{"formula": "monoclinic In₄BAs₃Sb₂", "sg": "No. 8", "case": "+2% isotropic strain within the (001) plane", "xc": "DFT-PBEsol", "volume [Å³ per atom]": 27.6}
{"formula": "orthorhombic TaRh₂", "sg": "No. 65", "xc": "SevenNet-0 (machine-learned potential)", "volume [Å³ per atom]": 15.4}
{"formula": "tetragonal BaAuZn₂Si", "sg": "No. 107", "xc": "DFT-PBEsol", "volume [Å³ per atom]": 20.7}
{"formula": "tetragonal CaPt₂Au₄", "sg": "No. 139", "xc": "hybrid DFT (HSE06)", "volume [Å³ per atom]": 18.6}